Simulation summary

aqueous Si-N bond scission in SiF3-NH2 (a cluster representing silicon nitride) by HF in the presence of H3O⁺, 3 additional explicit water molecules, 1 M preassociated etchant, associative pathway by ωB97M-V/C-PCM//B3LYP-D4 (remark: this method missed its lab check) => Gibbs free energy of association of the separated reactants into the reactant complex at 25 °C 37.2 kJ/mol, first transition-state Gibbs energy referenced to infinitely separated reactants (silicon–fluorine bond formation and 2 hydrogen transfers, 25 °C) 45.9 kJ/mol, Gibbs free energy of the first intermediate (adduct) relative to the separated reactants at 25 °C -53.5 kJ/mol, ΔG of TS2 vs. separated reactants (Si–O formation, 25 °C) -50.7 kJ/mol, Gibbs free energy of the second intermediate (adduct) relative to the separated reactants at 25 °C -63.1 kJ/mol, free-energy change from the separated reactants to the third transition state at 25 °C (breaking of the Si-N bond and transfer of 2 H) 9.1 kJ/mol
L12 Al3Sc Σ5 (210)[001] symmetric tilt boundary with Ru replacing Al, segregant areal density 2.68 nm^-2 by r2SCAN meta-GGA => d_min(Ru-Al) 2.43 angstrom, d_min(Ru-Sc) 2.95 angstrom, extra boundary-normal displacement of the grains compared with the clean boundary (positive = expansion) -0.20 angstrom
gallium(III) arsenide (GaAs), iodine atom occupying an arsenic lattice site (I_As), charge state +2, free-carrier scattering neglected, defect concentration 1 × 10²⁰ cm⁻³ by r2SCAN + T-matrix and Boltzmann transport (remark: this method missed its lab check on dopants that give free carriers) => average phonon-defect scattering rate at 0.5 THz due to the mass difference only 0.0063 ns⁻¹, average phonon-defect scattering rate at 1 THz due to the mass difference only 0.13 ns⁻¹, average phonon-defect scattering rate at 1.5 THz due to the mass difference only 1.2 ns⁻¹, average phonon-defect scattering rate at 2 THz due to the mass difference only 10 ns⁻¹, average phonon-defect scattering rate at 3 THz due to the mass difference only 6.2 ns⁻¹, average phonon-defect scattering rate at 4 THz due to the mass difference only 3.4 ns⁻¹
bare NiAl(110), N atom (bonded to 2 C, and to Al of the surface) of intact adsorbed pyridine, coverage 1.08 per nm² by r2SCAN on r2SCAN+rVV10 geometries => Bader effective charge of nitrogen in the ground state -1.48 e, QTAIM charge of N in the presence of the core hole, including the hole's charge -1.34 e, number of electrons gained by the adsorbate on core-hole formation from Bader analysis, which overestimates the charge transfer 0.88
single Hf atom adsorbed on a free-standing 1H-MoS2 monolayer containing one substitutional Nb at one Mo site by r2SCAN+rVV10 (remark: this method missed its lab check; a lower state that displaces an atom of the sheet isn't counted) => binding energy at the most stable site, relative to the free atom (positive = bound) 4.47 eV, most favorable site energy measured from bulk hafnium 2.22 eV, energy of the most strongly bound site measured from the adatom state on the pristine sheet -1.67 eV
gas-phase oxidative addition Rh(C2H4)(acac) + HCl → RhH(C2H4)(acac)Cl, acac: acetylacetonate by ωB97X-D3(BJ) (remark: a species has a lower, rearranged form) => ΔSr(T = 298 K, P = 1 bar) -146.6 J/(mol K), reaction zero-point energy change ΔE_ZPE 11.1 kJ/mol
gaseous Hf(NH3)⁺, doublet, cation of: amminehafnium by PBE0-D3(BJ)//ωB97X-D3(BJ) => relative electronic energy of the quartet state (doublet = 0) 0.27 eV
amorphous InGaZnO4 with a low mass density of 5.24 g cm⁻³, O atom (bonded to 2 In and 1 Ga; to 3 In and 1 Ga without the defect; 3.40 Å from the defect) at an O vacancy (charge +2; the missing O was bonded to 1 In, 2 Ga and 1 Zn; nearest metals Ga at 1.9 Å, Ga at 2.0 Å, Zn at 2.1 Å, In at 2.5 Å and Zn at 3.7 Å) by r2SCAN meta-GGA (remark: such values missed their lab check; a learned potential made the glass; includes a lasting rearrangement of the glass) => ¹⁷O C_Q 5.00 MHz, electric field gradient asymmetry parameter 0.12
I loss from SiIN(C(CH3)(NCH3))(CH3)* to give SiN(C(CH3)(NCH3))(CH3)* + I* on the Ni/Si-terminated (111) facet of NiSi by r2SCAN+rVV10//rev-vdW-DF2 (remark: the same calculation in rev-vdW-DF2 missed its lab check; the surface itself rearranges) => activation energy (Ea) relative to the adsorbed reactant state 0.17 eV
the gas-phase dissociation tBuSH⁻ (in loosely held pieces) → (CH3)2CSH + CH3⁻, parent molecule: tert-butanethiol by ωB97M-V//ωB97X-D3(BJ) (remark: not checked against measurements; the ion is at best metastable) => 0 K dissociation energy 2.95 eV
gas-phase fragmentation of the InCl(NH2)2⁻ anion to In(NH2)2⁻ and atomic chlorine by ωB97M-V//ωB97X-D3(BJ) (remark: not checked against measurements) => 0 K dissociation energy 3.37 eV
hydroxylated (-111) surface of monoclinic HfO2 with 2.3 terminal and 2.3 bridging OH groups per nm², C atom (bonded to 2 C and S) of intact adsorbed PhSH, θ = 0.76 nm⁻² by r2SCAN ΔSCF on r2SCAN+rVV10 geometries (remark: its lab check passed, but had no case like this) => EB(C 1s) (adsorbate-free surface E_vac = 0, calibrated to one experimental line) 290.39 eV